Simulation summary

crystal  symmetry  functional  result
Pd4AgAu3  P2/m  r²SCAN  plasma frequency 5.19 eV; rms Fermi velocity 5.69 ×10⁵ m/s; resistivity times mean free path 11.4 ×10⁻¹⁶ Ω m²; lowest plasma frequency 4.78 eV; highest plasma frequency 5.66 eV; resistivity times mean free path along best axis 8.89 ×10⁻¹⁶ Ω m²
Sr8CoFe7O24  Pm-3m  r²SCAN+U  mean Bader basin volume (Sr) 15.0 Å³; mean Bader basin volume (Co) 6.9 Å³; mean Bader basin volume (Fe) 6.6 Å³; mean Bader basin volume (O) 11.8 Å³